HSE06 hybrid DFT predicts that the (001) facet of NaCl-type strontium oxide (7.8 Å thick) has an ionization energy of 4.5 eV.
DFT (PBE) predicts that In substituting for Ti in TiScN2 [No. 59] (1 in every 8 substituted) has a substitution energy of 5.2 eV.